Simulation summary

r2SCAN+SOC predicts that monoclinic GaLaSe<sub>2</sub> in P2<sub>1</sub>/m, #11 has a valence-band spin splitting of 0.00 meV, a valence-band spin-splitting constant of 0.00 eV Å, a conduction-band spin splitting of 0.00 meV and a spin-splitting coefficient α<sub>CB</sub> of 0.00 eV Å.
r2SCAN+SOC predicts that C10H23NO4 in P-1 has a valence-band spin splitting of 0.00 meV, a valence-band spin-splitting constant of 0.00 eV Å, a conduction-band spin splitting of 0.00 meV and a spin-splitting coefficient α<sub>CB</sub> of 0.00 eV Å.
r2SCAN+SOC gives Sr5As2OS in P4/mmm a valence-band spin splitting of 0.00 meV, a valence-band spin-splitting constant of 0.00 eV Å, a conduction-band spin splitting of 0.00 meV and a spin-splitting coefficient α<sub>CB</sub> of 0.00 eV Å.
r2SCAN+SOC gives NaHSO4 in P21/c a valence-band spin splitting of 0.00 meV, a valence-band spin-splitting constant of 0.00 eV Å, a conduction-band spin splitting of 0.00 meV and a spin-splitting coefficient α<sub>CB</sub> of 0.00 eV Å.
r2SCAN+SOC gives triclinic ScSe<sub>2</sub> in P-1, #2 a valence-band spin splitting of 0.00 meV, a valence-band spin-splitting constant of 0.00 eV Å, a conduction-band spin splitting of 0.00 meV and a spin-splitting coefficient α<sub>CB</sub> of 0.00 eV Å.
r2SCAN+SOC predicts that C21H23NO5S in P1 has a valence-band spin splitting of 0.00 meV and a conduction-band spin splitting of 0.00 meV.
r2SCAN+SOC gives Cs2RbKI4 in P2/m a valence-band spin splitting of 0.00 meV, a valence-band spin-splitting constant of 0.00 eV Å, a conduction-band spin splitting of 0.00 meV and a spin-splitting coefficient α<sub>CB</sub> of 0.00 eV Å.
r2SCAN+SOC predicts that trigonal AgAlCl<sub>6</sub>Cs<sub>2</sub> in P-3m1, #164 has a valence-band spin splitting of 0.00 meV, a valence-band spin-splitting constant of 0.00 eV Å, a conduction-band spin splitting of 0.00 meV and a spin-splitting coefficient α<sub>CB</sub> of 0.00 eV Å.
r2SCAN+SOC predicts that monoclinic B<sub>2</sub>O<sub>6</sub>Zn<sub>3</sub> has a valence-band spin splitting of 0.00 meV, a valence-band spin-splitting constant of 0.00 eV Å, a conduction-band spin splitting of 0.00 meV and a spin-splitting coefficient α<sub>CB</sub> of 0.00 eV Å.
r2SCAN+SOC gives monoclinic TiC<sub>2</sub>N<sub>6</sub>H<sub>12</sub>F<sub>6</sub> in C2/m, #12 a valence-band spin splitting of 0.00 meV, a valence-band spin-splitting constant of 0.00 eV Å, a conduction-band spin splitting of 0.00 meV and a spin-splitting coefficient α<sub>CB</sub> of 0.00 eV Å.
r2SCAN+SOC predicts that tetragonal GaO<sub>4</sub>Ta in I4<sub>1</sub>md, #109 has a valence-band spin splitting of 0.00 meV, a conduction-band spin splitting of 18 meV and a spin-splitting coefficient α<sub>CB</sub> of 0.22 eV Å.
r2SCAN+SOC predicts that hexagonal Al<sub>11</sub>LaO<sub>19</sub>Zn in P6<sub>3</sub>mc, #186 has a valence-band spin splitting of 3 meV and a conduction-band spin splitting of 0.00 meV.